gaseous SiMe2(CF3), name: dimethyl(trifluoromethyl)silicon / ωB97M-V//ωB97X-D3(BJ) / Si 3p share of the orbital emptied by vertical ionization 65 % / Si 3s share of the orbital emptied by vertical ionization 12 % / C 2p share of the orbital emptied by vertical ionization 8 % / H 1s share of the orbital emptied by vertical ionization 8 % / root-mean-square radius of the orbital emptied by vertical ionization 1.7 Å
gaseous Si(NCO), name: (isocyanato)silicon / ωB97M-V//ωB97X-D3(BJ) / Si 3p share of the orbital emptied by vertical ionization 85 % / C 2p share of the orbital emptied by vertical ionization 6 % / O 2p share of the orbital emptied by vertical ionization 5 % / root-mean-square radius of the orbital emptied by vertical ionization 1.9 Å
gaseous SiMe(NH2), name: amido(methyl)silicon / ωB97M-V//ωB97X-D3(BJ) / Si 3p share of the orbital emptied by vertical ionization 45 % / Si 3s share of the orbital emptied by vertical ionization 29 % / C 2p share of the orbital emptied by vertical ionization 13 % / H 1s share of the orbital emptied by vertical ionization 6 % / root-mean-square radius of the orbital emptied by vertical ionization 1.7 Å
gaseous SiCl2(NHtBu), name: (tert-butylamido)dichlorosilicon / ωB97M-V//ωB97X-D3(BJ) / Si 3p share of the orbital emptied by vertical ionization 30 % / Si 3s share of the orbital emptied by vertical ionization 24 % / Cl 3p share of the orbital emptied by vertical ionization 22 % / N 2p share of the orbital emptied by vertical ionization 14 % / share of the orbital emptied by vertical ionization that lies outside the free atoms' occupied shells 5 % / root-mean-square radius of the orbital emptied by vertical ionization 1.9 Å
gaseous Si(vinyl)Cl2, name: dichloro(vinyl)silicon / ωB97M-V//ωB97X-D3(BJ) / Si 3p share of the orbital emptied by vertical ionization 42 % / Cl 3p share of the orbital emptied by vertical ionization 21 % / Si 3s share of the orbital emptied by vertical ionization 18 % / C 2p share of the orbital emptied by vertical ionization 12 % / share of the orbital emptied by vertical ionization that lies outside the free atoms' occupied shells 4 % / root-mean-square radius of the orbital emptied by vertical ionization 1.9 Å
gaseous Si(vinyl)2, name: divinylsilicon / ωB97M-V//ωB97X-D3(BJ) / Si 3p share of the orbital emptied by vertical ionization 50 % / Si 3s share of the orbital emptied by vertical ionization 26 % / C 2p share of the orbital emptied by vertical ionization 12 % / H 1s share of the orbital emptied by vertical ionization 7 % / root-mean-square radius of the orbital emptied by vertical ionization 1.7 Å
gaseous Si(OMe)2(OEt), name: ethoxodimethoxosilicon / ωB97M-V//ωB97X-D3(BJ) / Si 3p share of the orbital emptied by vertical ionization 30 % / O 2p share of the orbital emptied by vertical ionization 29 % / Si 3s share of the orbital emptied by vertical ionization 27 % / share of the orbital emptied by vertical ionization that lies outside the free atoms' occupied shells 6 % / root-mean-square radius of the orbital emptied by vertical ionization 1.7 Å
gaseous SiMe2(NiPr2), name: (diisopropylamido)dimethylsilicon / ωB97M-V//ωB97X-D3(BJ) / Si 3p share of the orbital emptied by vertical ionization 47 % / N 2p share of the orbital emptied by vertical ionization 18 % / Si 3s share of the orbital emptied by vertical ionization 13 % / C 2p share of the orbital emptied by vertical ionization 9 % / H 1s share of the orbital emptied by vertical ionization 6 % / share of the orbital emptied by vertical ionization that lies outside the free atoms' occupied shells 4 %
gaseous SiCl2(OSiMe3), name: dichloro(trimethylsiloxo)silicon / ωB97M-V//ωB97X-D3(BJ) / Si 3p share of the orbital emptied by vertical ionization 36 % / Cl 3p share of the orbital emptied by vertical ionization 27 % / Si 3s share of the orbital emptied by vertical ionization 26 % / O 2p share of the orbital emptied by vertical ionization 5 % / share of the orbital emptied by vertical ionization that lies outside the free atoms' occupied shells 5 % / root-mean-square radius of the orbital emptied by vertical ionization 1.8 Å
gaseous SiMe(OSiH3), name: methyl(siloxo)silicon / ωB97M-V//ωB97X-D3(BJ) / Si 3p share of the orbital emptied by vertical ionization 38 % / Si 3s share of the orbital emptied by vertical ionization 26 % / C 2p share of the orbital emptied by vertical ionization 15 % / O 2p share of the orbital emptied by vertical ionization 10 % / root-mean-square radius of the orbital emptied by vertical ionization 1.7 Å
gaseous SiMe2(NEt2), name: (diethylamido)dimethylsilicon / ωB97M-V//ωB97X-D3(BJ) / Si 3p share of the orbital emptied by vertical ionization 47 % / N 2p share of the orbital emptied by vertical ionization 18 % / Si 3s share of the orbital emptied by vertical ionization 13 % / C 2p share of the orbital emptied by vertical ionization 8 % / H 1s share of the orbital emptied by vertical ionization 7 % / share of the orbital emptied by vertical ionization that lies outside the free atoms' occupied shells 5 %
gaseous Si(OMe)3, name: trimethoxosilicon / ωB97M-V//ωB97X-D3(BJ) / Si 3p share of the orbital emptied by vertical ionization 30 % / O 2p share of the orbital emptied by vertical ionization 29 % / Si 3s share of the orbital emptied by vertical ionization 27 % / share of the orbital emptied by vertical ionization that lies outside the free atoms' occupied shells 6 % / root-mean-square radius of the orbital emptied by vertical ionization 1.7 Å